When ordered Ga$_{0.6}$Al$_{0.4}$Sb in I$\bar{4}$m2 is calculated with PBEsol+D3(BJ)+SOC, the cell volume per atom is 27.9 Å3/atom.